Calculated properties

Li2NaInCl6 [R3] (-2.4% biaxial strain in the (10-10) plane) was studied in DFT-PBEsol, where its wavenumber of the lowest-lying optical phonon at the Brillouin zone centre (negative if imaginary) equals 88.60 cm-1. Within PET-OMat-S (machine-learned potential), La2TiO5 [Cmcm] is found to have a wavenumber of the lowest-lying optical phonon at the Brillouin zone centre (negative if imaginary) of -258.4 cm-1. Within DFT-PBEsol, AsGa4PSb2 [Pmm2] is found to have an arithmetic mean of the Voigt and Reuss shear moduli of 37.04 GPa, a Young's modulus (Voigt–Reuss–Hill average) of 92.72 GPa, a Hill-averaged Poisson ratio of 0.252, an estimated Vickers hardness (empirical correlation) of 5.593 GPa and a v_L (polycrystal) of 4.606 km s⁻¹. BaMgGaSn2 [I-4m2] was studied in optB88-vdW (remark: doubtful: it includes the strain energy of another functional's geometry), where its E_form equals -0.41 eV per atom.